Calculated properties

With rev-vdW-DF2, we obtain for an ordered monolayer of the phosphonic acid C11H23O3P (R-PO(OH)2 → RPO3H* + ½ H2, R = undec-10-enyl) on unmodified tungsten (110) (4.72 molecules/nm², 1 per cell) (remark: not checked against measurements) a ΔE_rxn per molecule (vs uncoated surface + gas, negative if favourable) of -3.70 eV, a grafting energy per unit area from the vapour onto the ungrafted surface (negative = favourable) of -17.5 eV/nm² and a φ (uncoated substrate) of 5.07 eV.

With rev-vdW-DF2, we obtain for an ordered monolayer of the thiol C6H6S (R-SH → RS* + H*, R = phenyl, H* on a surface anion) on bare rutile TiO2(110) (2.61 molecules per nm², 1 per cell) (remark: not checked against measurements; sensitive to the slab's thickness) a ΔE_rxn per molecule (vs uncoated surface + gas, negative if favourable) of -1.12 eV and a grafting energy per unit area from the vapour onto the ungrafted surface (negative = favourable) of -2.9 eV/nm².

Calculations on an ordered monolayer of the alkyne C12H5F17 (R-C≡CH → RCC* + ½ H2, R = 1H,1H,2H,2H-perfluorodecyl) on unmodified silver (111) (2.78 molecules/nm², 1 per cell) with rev-vdW-DF2 (remark: not checked against measurements) yield a ΔE_rxn per molecule (vs uncoated surface + gas, negative if favourable) of -0.71 eV, a grafting energy per unit area from the vapour onto the ungrafted surface (negative = favourable) of -2.0 eV/nm² and a φ (uncoated substrate) of 4.77 eV.

With BEEF-vdW on rev-vdW-DF2 geometries, we obtain for an ordered monolayer of the thiol C6H6S (R-SH → RS* + ½ H2, R = phenyl) on unmodified rhenium (0001) (4.36 molecules/nm², 2 per cell) (remark: not checked against measurements) a ΔE_rxn per molecule (vs uncoated surface + gas, negative if favourable) of -1.74 eV and a φ (uncoated substrate) of 5.23 eV.

Calculations on an ordered monolayer of the phosphonic acid C6H6F9O3P (R-PO(OH)2 → RPO3H* + H*, R = 1H,1H,2H,2H-perfluorohexyl, H* on a surface anion) on uncoated rutile-phase SnO2(110) (2.33 molecules/nm², 1 per cell) with rev-vdW-DF2 (remark: not checked against measurements; sensitive to the slab's thickness; protons moved, so the layer isn't quite the equation's product) yield a ΔE_rxn per molecule (vs uncoated surface + gas, negative if favourable) of -4.16 eV and a grafting energy per unit area from the vapour onto the ungrafted surface (negative = favourable) of -9.7 eV/nm².

Calculations on an ordered monolayer of the thiol C10H5F17S (R-SH → RS* + H*, R = 1H,1H,2H,2H-perfluorodecyl, H* on a surface anion) on (001) face of bare monoclinic ZrO2 (2.48 molecules/nm², 2 per cell) with rev-vdW-DF2 (remark: not checked against measurements; the surface may rebuild to a lower form; includes a rearrangement of the surface) yield a ΔE_rxn per molecule (vs uncoated surface + gas, negative if favourable) of -2.23 eV and a grafting energy per unit area from the vapour onto the ungrafted surface (negative = favourable) of -5.5 eV/nm².

Calculations on an ordered monolayer of the thiol C7H8S (R-SH → RS* + H*, R = benzyl, H* on a surface anion) on pristine (0001) face of the α polymorph of Al2O3 (5.11 molecules/nm², 2 per cell) with optB88-vdW on rev-vdW-DF2 geometries (remark: not checked against measurements) yield a ΔE_rxn per molecule (vs uncoated surface + gas, negative if favourable) of -2.02 eV.

Calculations on an ordered monolayer of the thiol C12H23F3S (R-SH → RS* + ½ H2, R = 12,12,12-trifluorododecyl) on unmodified iridium (111) (3.93 molecules/nm², 1 per cell) with BEEF-vdW on rev-vdW-DF2 geometries (remark: not checked against measurements; a thicker slab probably binds a little more strongly) yield a ΔE_rxn per molecule (vs uncoated surface + gas, negative if favourable) of -2.22 eV.